crystal & system & method & remark & result \\
\hline
Hf$_{2}$Si$_{2}$O$_{5}$N$_{2}$ glass & reaction Hf-O + NH3 → Hf-NH2 + H-O of one molecule with one Hf-O bond, at the transition state for a single 1.96 Å bond picked because its product lies low, with 6 O on the attacked Hf and 2 Hf on the leaving O at 147° to the bond & r²SCAN+rVV10 & a learned potential made the glass; other bonds change too; the attacked bond doesn't fully break & imaginary-mode wavenumber with the rest of the host held rigid 824 1/cm; distance between the attacked Hf and the leaving O 2.04 Å; distance from the molecule-derived N to the attacked Hf site 2.50 Å; separation between the incoming molecule's N and the transferred H 1.36 Å; d(O_leaving–H_transferred) 1.18 Å \\
borophosphosilicate glass with three B and two P to 14 Si (modelled as Si28B6P4O75) & reaction P-O + CH3OH → P-OCH3 + H-O of one molecule with one P-O bond, at one 1.59 Å bond picked as typical, with the attacked P bonded to 4 O, and the leaving O to 1 P and 1 Si at an angle of 129° to the bond, at the transition state & r²SCAN+rVV10 & the glass is a bond-switching model; other bonds change too; the highest of 3 saddles; the H passes by way of another atom; a higher saddle may lie on the way & imaginary-mode wavenumber with the rest of the host held rigid 197 1/cm; distance between the attacked P and the leaving O 2.36 Å; distance from the molecule-derived O to the attacked P site 1.56 Å; separation between the incoming molecule's O and the transferred H 3.27 Å; d(O_leaving–H_transferred) 1.55 Å \\
InGaZnO$_{4}$ glass & reaction In-O + NH3 → In-NH2 + H-O of one molecule with one In-O bond, at one 2.27 Å bond picked for a low product, with the attacked In bonded to 5 O, and the leaving O to 1 Ga, 2 Zn and 1 In at angles of 90°, 95° and 118° to the bond, at the transition state & r²SCAN+rVV10 & a learned potential made the glass; other bonds change too; the attacked bond doesn't fully break & imaginary-mode wavenumber with the rest of the host held rigid 1118 1/cm; distance between the attacked In and the leaving O 3.04 Å; distance from the molecule-derived N to the attacked In site 2.12 Å; separation between the incoming molecule's N and the transferred H 1.39 Å; d(O_leaving–H_transferred) 1.19 Å \\
amorphous hydrogenated silicon with 10 at.% hydrogen content (simulated as H$_{12}$Si$_{108}$) & reaction Si-Si + CH3OH → Si-OCH3 + H-Si of one molecule with one Si-Si bond, at one 2.47 Å bond picked for a low transition state, with the attacked Si bonded to 4 Si, and the leaving Si to 4 Si at angles of 102°, 104° and 135° to the bond, at the transition state & r²SCAN+rVV10 & a learned potential made the glass; other bonds change too; the highest of 3 saddles & imaginary-mode wavenumber with the rest of the host held rigid 1197 1/cm; distance between the attacked and leaving Si atoms 2.49 Å; distance from the molecule-derived O to the attacked Si site 3.04 Å; separation between the incoming molecule's O and the transferred H 1.45 Å; d(Si_leaving–H_transferred) 2.90 Å \\
amorphous Zn2SiO4 & reaction Zn-O + NH3 → Zn-NH2 + H-O of one molecule with one Zn-O bond, at one 1.94 Å bond picked as typical, with the attacked Zn bonded to 4 O, and the leaving O to 1 Si and 2 Zn at angles of 106° and 113° to the bond, at the transition state & r²SCAN+rVV10 & a learned potential made the glass; other bonds change too; the attacked bond doesn't fully break & imaginary-mode wavenumber with the rest of the host held rigid 619 1/cm; distance between the attacked Zn and the leaving O 2.26 Å; distance from the molecule-derived N to the attacked Zn site 2.19 Å; separation between the incoming molecule's N and the transferred H 1.28 Å; d(O_leaving–H_transferred) 1.19 Å \\
ZnSnO$_{3}$ glass & reaction Sn-O + H2 → Sn-H + H-O of one molecule with one Sn-O bond, activated complex, typical bond of 2.09 Å, Sn bonded to 6 O, leaving O to 2 Sn and 1 Zn at 98° and 108° to it & r²SCAN+rVV10 & a learned potential made the glass; other bonds change too; reducing the cations instead may be far more favourable & imaginary-mode wavenumber with the rest of the host held rigid 602 1/cm; distance between the attacked Sn and the leaving O 2.73 Å; Sn–H distance (attacked atom to the molecule's attacking atom) 2.12 Å; distance of the transferred hydrogen from the incoming molecule's attacking hydrogen 0.87 Å; d(O_leaving–H_transferred) 1.31 Å \\
Si$_{2}$N$_{2}$O glass & reaction Si-O + CH3OH → Si-OCH3 + H-O of one molecule with one Si-O bond, at the top of the barrier, where Si bonded to 3 O and 1 N is attacked and O bonded to 2 Si (bond angle 122°) leaves, for one 1.63 Å bond chosen for a low TS & r²SCAN+rVV10 & a learned potential made the glass; the attacked bond doesn't fully break & imaginary-mode wavenumber with the rest of the host held rigid 1082 1/cm; distance between the attacked Si and the leaving O 1.85 Å; distance from the molecule-derived O to the attacked Si site 1.71 Å; separation between the incoming molecule's O and the transferred H 1.20 Å; d(O_leaving–H_transferred) 1.23 Å \\
Ta$_{3}$N$_{5}$ glass & reaction Ta-N + H2 → Ta-H + H-N of one molecule with one Ta-N bond, transition-state structure, one representative bond of initial length 2.18 Å between the attacked Ta (bound to 6 N) and the departing N (bound to 3 Ta, at 92° and 95° to the bond) & r²SCAN+rVV10 & a learned potential made the glass; the attacked bond doesn't fully break & imaginary-mode wavenumber with the rest of the host held rigid 975 1/cm; distance between the attacked Ta and the leaving N 2.23 Å; Ta–H distance (attacked atom to the molecule's attacking atom) 2.05 Å; distance of the transferred hydrogen from the incoming molecule's attacking hydrogen 0.95 Å; d(N_leaving–H_transferred) 1.39 Å \\
amorphous GeSe & reaction Ge-Ge + H2 → Ge-H + H-Ge of one molecule with one Ge-Ge bond, at one 2.7 Å bond picked for a low transition state, with the attacked Ge bonded to 3 Se and 1 Ge, and the leaving Ge to 2 Se and 2 Ge at angles of 101°, 113° and 127° to the bond, at the transition state & r²SCAN+rVV10 & a learned potential made the glass; other bonds change too & imaginary-mode wavenumber with the rest of the host held rigid 102 1/cm; distance between the attacked and leaving Ge atoms 4.37 Å; Ge–H distance (attacked atom to the molecule's attacking atom) 2.33 Å; distance of the transferred hydrogen from the incoming molecule's attacking hydrogen 0.76 Å; d(Ge_leaving–H_transferred) 2.47 Å \\